First-principles data

At the DFT (r2SCAN) level, the potassium lithium vanadium oxide K2LiVO4 [C2/m] shows a rms displacement at 298 K (V, a) of 0.100 Å, a rms displacement at 298 K (V, b) of 0.094 Å, a rms displacement at 298 K (V, c) of 0.081 Å, a rms displacement at 298 K (O, a) of 0.142 Å, a rms displacement at 298 K (O, b) of 0.131 Å and a rms displacement at 298 K (O, c) of 0.123 Å.
According to DFT (r2SCAN), intermetallic Hf2Hg [I4/mmm] has a rms displacement at 298 K (Hf, c) of 0.081 Å, a rms displacement at 298 K (Hf, perpendicular to c) of 0.078 Å, a rms displacement at 298 K (Hg, c) of 0.115 Å and a rms displacement at 298 K (Hg, perpendicular to c) of 0.102 Å.
According to DFT (r2SCAN), CsAlBP2O9H [P2_1/c] has a rms displacement at 298 K (Cs, a) of 0.125 Å, a rms displacement at 298 K (Cs, b) of 0.116 Å, a rms displacement at 298 K (Cs, c) of 0.116 Å, a rms displacement at 298 K (Al, a) of 0.073 Å, a rms displacement at 298 K (Al, b) of 0.073 Å and a rms displacement at 298 K (Al, c) of 0.068 Å.
At the r²SCAN+rVV10 level, the cesium gallium sulfide CsGaS3 [P2_1/c] shows a rms displacement at 298 K (Cs, a) of 0.174 Å, a rms displacement at 298 K (Cs, b) of 0.164 Å, a rms displacement at 298 K (Cs, c) of 0.214 Å, a rms displacement at 298 K (Ga, a) of 0.144 Å, a rms displacement at 298 K (Ga, b) of 0.133 Å and a rms displacement at 298 K (Ga, c) of 0.123 Å.
According to DFT (r2SCAN), EuOHI [C2/m] has a rms displacement at 298 K (Eu, a) of 0.151 Å, a rms displacement at 298 K (Eu, b) of 0.120 Å, a rms displacement at 298 K (Eu, c) of 0.138 Å, a rms displacement at 298 K (O, a) of 0.136 Å, a rms displacement at 298 K (O, b) of 0.123 Å and a rms displacement at 298 K (O, c) of 0.156 Å.
At the r²SCAN+U level, the zinc iron chromium oxide Zn2Fe3CrO8 [R-3m] shows a rms displacement at 298 K (Zn, c) of 0.071 Å, a rms displacement at 298 K (Zn, perpendicular to c) of 0.074 Å, a rms displacement at 298 K (Fe, c) of 0.070 Å, a rms displacement at 298 K (Fe, perpendicular to c) of 0.066 Å, a rms displacement at 298 K (Cr, c) of 0.055 Å and a rms displacement at 298 K (Cr, perpendicular to c) of 0.061 Å.
According to DFT (r2SCAN), YMgRh4In2 [P4/mmm] has a rms displacement at 298 K (In, c) of 0.071 Å and a rms displacement at 298 K (In, perpendicular to c) of 0.069 Å.
At the r²SCAN+rVV10 level, the potassium magnesium zinc selenide K2MgZn2Se4 [C2/m] shows a rms displacement at 298 K (K, a) of 0.143 Å, a rms displacement at 298 K (K, b) of 0.143 Å, a rms displacement at 298 K (K, c) of 0.144 Å, a rms displacement at 298 K (Mg, a) of 0.211 Å, a rms displacement at 298 K (Mg, b) of 0.106 Å and a rms displacement at 298 K (Mg, c) of 0.121 Å.